Formula; Method; Remark; Result
surface-bound cyclo[CH(SiCl3)CHCHCHCH] on Si-terminated TiSi2(111) in the C54 structure; r2SCAN+rVV10//rev-vdW-DF2; the same calculation in rev-vdW-DF2 missed its lab check; "chemisorption or physisorption energy (negative if bound) -0.79 eV; formation energy with HCl(g), SiH4(g), CH4(g) and H2(g) as reference species 3.29 eV"
SiCl2(CH3)2 adsorbed on W(110); optB88-vdW//rev-vdW-DF2; the same calculation in rev-vdW-DF2 missed its lab check; "chemisorption or physisorption energy (negative if bound) -0.74 eV; formation energy with CH4(g), SiH4(g), HCl(g) and H2(g) as reference species -2.24 eV"